Simulation summary

With RPBE on r2SCAN geometries, we obtain for an interstitial Si atom (Si_i) in hexagonal TaN (space group P-62m, no. 189) (remark: not checked against measurements; may not be converged with the cell's size; it pushes an atom of N off its site) a heat of solution of Si from bulk silicon of 6.16 eV.
Calculations on one impact of a neutral 25 eV Ar atom on bare a-Al2O3 surface (along the surface normal, targeted 0.1 Å off the highest Al atom, path 0.10 Å from Al (0.5 Å below the top) and 1.69 Å from O (at the top), 0 K slab) with RPBE on r2SCAN geometries (remark: not checked against measurements; one trajectory, not a mean; a learned potential made the glass) yield a post-impact energy of the relaxed slab and all species leaving it, kinetic energy excluded, with respect to the original slab and the isolated projectile of 0.53 eV.
Calculations on the reaction Hf(CH3O)(MeCp)2(CH3)* → Hf(cyclo[C(CH2)CHCHCHCH])(CH3O)(MeCp)(CH3)* + H* on Hf/N-terminated HfN(100) with r2SCAN+rVV10//rev-vdW-DF2 (remark: the same calculation in rev-vdW-DF2 missed its lab check) yield a transition-state energy relative to the adsorbed reactant of 1.08 eV and an apparent activation barrier, referenced to the gas-phase reactant of -1.77 eV.
Calculations on N at the Σ17 (530)[001] STGB in bcc W (0.88 nm² per solute atom) with RPBE (remark: the same calculation in r2SCAN missed its lab check) yield a segregation energy at the most stable site, relative to an interstitial site in bulk W (negative = favorable segregation) of -2.37 eV.